DFT results

Calculations on (001)-oriented polar orthorhombic HfO₂ (space group Pca2_1) between short-circuited (110)-oriented molybdenum electrodes (10 cation planes thick, bcc Mo strained to fit the film, abrupt single-domain model, polarization counted from cubic fluorite) with r²SCAN+rVV10 (remark: this method missed its lab check; includes any change in the interface's bonding) yield a change in the electron barrier on polarization switching (pointing away from the electrode minus toward it) of -0.45 eV and an effective screening length of -0.034 Å.

With PBEsol on r²SCAN+rVV10 geometries, we obtain for the Pt(001)/P4mm-BaTiO₃(001)/Pt(001) junction in short circuit (17 cation planes thick, ending in BaO, fcc Pt strained to fit the film, abrupt single-domain model, with Sr in place of all the outermost cations at its top interface, at the top electrode) (remark: the same calculation in r2SCAN+rVV10 missed its lab check; includes any change in the interface's bonding) a change in the electron barrier on polarization switching (pointing away from the electrode minus toward it) of 0.32 eV.

Calculations on the W(111)/wz-Al₀.₈₆B₀.₁₄N(0001)/W(111) heterostructure under short-circuit conditions (8 cation planes thick, ordered alloy with zigzag chains of the rarer cation, bcc W strained to fit the film, abrupt single-domain model) with LDA on r²SCAN+rVV10 geometries (remark: the same calculation in r2SCAN+rVV10 missed its lab check; includes any change in the interface's bonding) yield a change in the electron barrier on polarization switching (pointing away from the electrode minus toward it) of 0.64 eV.

With r²SCAN+rVV10, we obtain for the short-circuited CoSi₂/o-Hf₀.₅Zr₀.₅O₂/CoSi₂ heterostructure (polar Pca2_1 phase, Si-terminated electrodes, all layers (001)-oriented) (8 cation planes thick, ordered alloy, fluorite-type CoSi2 strained to fit the film, abrupt single-domain model, polarization counted from cubic fluorite, with 1/2 F added for each outermost cation at its top interface, at the bottom electrode) (remark: this method missed its lab check; the electrode is strained by up to 5.1%; an electrode reconstructed; includes any change in the interface's bonding) a change in the electron barrier on polarization switching (pointing away from the electrode minus toward it) of -0.03 eV and an effective screening length of -0.002 Å.

Calculations on a shorted capacitor of polar (Pca21) Hf0.5Zr0.5O2 (001) on Ti-ended TiN(111) and under Ta(110) (8 cation planes thick, ordered alloy, rock-salt TiN and bcc Ta strained to fit the film, abrupt single-domain model, polarization counted from cubic fluorite, at the top electrode) with LDA on r²SCAN+rVV10 geometries (remark: the same calculation in r2SCAN+rVV10 missed its lab check; includes any change in the interface's bonding) yield a change in the electron barrier on polarization switching (pointing away from the electrode minus toward it) of -0.57 eV.

With r²SCAN+rVV10, we obtain for (001)-oriented polar orthorhombic Hf₀.₅Zr₀.₅O₂ (space group Pca2_1) between short-circuited (110)-oriented tungsten electrodes (8 cation planes thick, ordered alloy, bcc W strained to fit the film, abrupt single-domain model, polarization counted from cubic fluorite, with Nb in place of the metal of the electrode's first plane at its top interface, at the top electrode) (remark: this method missed its lab check; includes any change in the interface's bonding) a change in the electron barrier on polarization switching (pointing away from the electrode minus toward it) of -0.04 eV and an effective screening length of -0.003 Å.

Calculations on a shorted capacitor of tetragonal (P4mm) PbZr0.5Ti0.5O3 (001) between Co-ended CoAl(001) electrodes (17 cation planes thick, ending in PbO, ordered alloy, CsCl-type CoAl strained to fit the film, abrupt single-domain model) with PBEsol with a finer k-mesh on r²SCAN+rVV10 geometries (remark: the same calculation in r2SCAN+rVV10 missed its lab check; sensitive to spin; includes any change in the interface's bonding) yield a change in the electron barrier on polarization switching (pointing away from the electrode minus toward it) of 0.73 eV.

Calculations on a shorted capacitor of polar (Pca21) Hf0.5Zr0.5O2 (001) between O-ended RuO2(100) electrodes (8 cation planes thick, ordered alloy, rutile RuO2 strained to fit the film, abrupt single-domain model, polarization counted from cubic fluorite, with 1/2 O added and 1/2 H added for each outermost cation at its top interface, at the bottom electrode) with spin-polarized r²SCAN+rVV10 on geometries relaxed without spin (remark: the same calculation in r2SCAN+rVV10 missed its lab check; sensitive to spin; includes any change in the interface's bonding) yield a change in the electron barrier on polarization switching (pointing away from the electrode minus toward it) of 1.71 eV.

With LDA on r²SCAN+rVV10 geometries, we obtain for a shorted capacitor of polar (Pca21) Hf0.5Zr0.5O2 (001) between Mo(110) electrodes (8 cation planes thick, ordered alloy, bcc Mo strained to fit the film, abrupt single-domain model, polarization counted from cubic fluorite, with Zr in place of all the outermost cations at its top interface, at the top electrode) (remark: the same calculation in r2SCAN+rVV10 missed its lab check; includes any change in the interface's bonding) a change in the electron barrier on polarization switching (pointing away from the electrode minus toward it) of -0.35 eV.

Calculations on a shorted capacitor of wurtzite Al0.67Sc0.33N (0001) between Pt(111) electrodes (8 cation planes thick, ordered alloy with zigzag chains of the rarer cation, fcc Pt strained to fit the film, abrupt single-domain model, with Ga in place of all the outermost cations at its top interface, at the top electrode) with LDA on r²SCAN+rVV10 geometries (remark: the same calculation in r2SCAN+rVV10 missed its lab check; includes any change in the interface's bonding) yield a change in the electron barrier on polarization switching (pointing away from the electrode minus toward it) of -0.57 eV.

With r²SCAN+rVV10, we obtain for a shorted capacitor of wurtzite Al0.67Sc0.33N (0001) between Ti-ended TiN(111) electrodes (8 cation planes thick, ordered alloy with zigzag chains of the rarer cation, rock-salt TiN strained to fit the film, abrupt single-domain model, with Pt in place of the metal of the electrode's first plane at its top interface, at the bottom electrode) (remark: this method missed its lab check; the electrode is strained by up to 5.6%; an electrode reconstructed; includes any change in the interface's bonding) a change in the electron barrier on polarization switching (pointing away from the electrode minus toward it) of -1.04 eV and an effective screening length of -0.041 Å.

With PBEsol with a finer k-mesh on r²SCAN+rVV10 geometries, we obtain for the W(110)/wz-Al₀.₆₇Sc₀.₃₃N(0001)/W(110) heterostructure under short-circuit conditions (10 cation planes thick, ordered alloy with zigzag chains of the rarer cation, bcc W strained to fit the film, abrupt single-domain model) (remark: the same calculation in r2SCAN+rVV10 missed its lab check; includes any change in the interface's bonding) a change in the electron barrier on polarization switching (pointing away from the electrode minus toward it) of -0.46 eV.

With TASK on r²SCAN+rVV10 geometries, we obtain for a shorted capacitor of wurtzite Al0.67Sc0.33N (0001) between Mo(110) electrodes (8 cation planes thick, ordered alloy with zigzag chains of the rarer cation, bcc Mo strained to fit the film, abrupt single-domain model, with W in place of the metal of the electrode's first plane at its top interface, at the top electrode) (remark: the same calculation in r2SCAN+rVV10 missed its lab check; includes any change in the interface's bonding) a change in the electron barrier on polarization switching (pointing away from the electrode minus toward it) of -0.52 eV.

Calculations on the Ni(111)/wz-ZnO(0001)/Ni(111) heterostructure under short-circuit conditions (8 cation planes thick, fcc Ni strained to fit the film, abrupt single-domain model) with PBEsol with a finer k-mesh on r²SCAN+rVV10 geometries (remark: the same calculation in r2SCAN+rVV10 missed its lab check; a band edge is near the Fermi level in r2SCAN+rVV10, so carriers may spill into the film; includes any change in the interface's bonding) yield a change in the electron barrier on polarization switching (pointing away from the electrode minus toward it) of -0.63 eV.

With PBEsol with a finer k-mesh on r²SCAN+rVV10 geometries, we obtain for a RhAl(110)/FE-ZrO₂(001) (Pca2_1)/RhAl(110) junction at zero bias (short circuit) (8 cation planes thick, CsCl-type RhAl strained to fit the film, abrupt single-domain model, polarization counted from cubic fluorite) (remark: the same calculation in r2SCAN+rVV10 missed its lab check; includes any change in the interface's bonding) a change in the electron barrier on polarization switching (pointing away from the electrode minus toward it) of -0.44 eV.

Calculations on a shorted capacitor of polar (Pca21) Hf0.5Zr0.5O2 (001) between Ta-ended TaN(111) electrodes (10 cation planes thick, ordered alloy, rock-salt TaN strained to fit the film, abrupt single-domain model, polarization counted from cubic fluorite) with PBEsol on r²SCAN+rVV10 geometries (remark: the same calculation in r2SCAN+rVV10 missed its lab check; an electrode reconstructed; includes any change in the interface's bonding) yield a change in the electron barrier on polarization switching (pointing away from the electrode minus toward it) of -0.71 eV.

Calculations on a shorted capacitor of tetragonal (P4mm) BaTiO3 (001) between Ru(0001) electrodes (11 cation planes thick, ending in BaO, hcp Ru strained to fit the film, single domain) with TASK on r²SCAN+rVV10 geometries (remark: the same calculation in r2SCAN+rVV10 missed its lab check; an interface reacted; includes any change in the interface's bonding) yield a change in the electron barrier on polarization switching (pointing away from the electrode minus toward it) of -0.13 eV.

With r²SCAN+rVV10, we obtain for the Pt(111)/wz-AlN(0001)/Pt(111) heterostructure under short-circuit conditions (8 cation planes thick, fcc Pt strained to fit the film, single domain, with 1/3 F added for each outermost cation at its top interface, at the bottom electrode) (remark: this method missed its lab check; an electrode reconstructed; an interface reacted; includes any change in the interface's bonding) a change in the electron barrier on polarization switching (pointing away from the electrode minus toward it) of -0.08 eV and an effective screening length of -0.003 Å.